Calculated properties

F5KTi in Immm, in the unit cell of KZrF5 by DFT (PBEsol) => lowest optical phonon at the zone centre (negative if imaginary) -256.6 cm⁻¹, mean electronic relative permittivity 2.017, long-wavelength refractive index (mean over directions) 1.420